DFT results

Task: estimate the hybrid DFT (HSE06) result for a neutral S-on-Al antisite in CaCu2AlS4 in I-42m (32-atom cell).
Answer: average DOS within approximately ±0.4 eV of the Fermi level 0.220 states/eV per atom

Task: estimate the rev-vdW-DF2 result for a sheet of WMoS<sub>3</sub>Te in Cm, no. 8 (1 layer).
Answer: cleavage energy E<sub>cl</sub> 0.38 J m⁻²

Q: What does DFT (PBEsol) give for the (11-20) surface of SrZnBiH in P3m1 (13.5 Å film)?
A: The CBM depth below vacuum is 3.06 eV.

Task: estimate the DFT (r2SCAN) result for a (100) film of MgZn<sub>3</sub>O<sub>4</sub> (about 11 Å thick, with Cu for the outermost Zn) (remark: doubtful).
Answer: workfunction 4.86 eV

Q: What does DFT (r2SCAN) give for Ni<sub>3</sub>Sn<sub>2</sub> (10-11) in R-3m, no. 166 (8.8 Å film)?
A: The surface energy per unit area is 1.21 J m⁻².

Q: What does hybrid DFT (HSE06) give for the neutral V<sub>Pt</sub> defect (site 5 of 7) in Pt<sub>11</sub>Al<sub>5</sub> in P2/m, no. 10 (32-atom cell, Pt-rich) (remark: doubtful: it includes the strain energy of another functional's geometry)?
A: The formation enthalpy is 2.14 eV.

Q: What does DFT (PBEsol) give for Co<sub>7</sub>Pd<sub>2</sub>Ni<sub>5</sub> in P3m1, no. 156?
A: The C<sub>13</sub> is 138.0 GPa, the C<sub>33</sub> is 401.1 GPa, the C<sub>44</sub> is 72.82 GPa, the maximum spin magnetic moment on a single atom is 1.780 μB and the Poisson's ratio from the Hill-averaged bulk and shear moduli is 0.318.

Task: estimate the DFT (r2SCAN) result for Mg<sub>3</sub>ZrAu<sub>2</sub> (110) in Pmc2<sub>1</sub>, no. 26 (4.0 Å film) (remark: doubtful).
Answer: average DOS within approximately ±0.2 eV of the Fermi level 0.808 states/eV per atom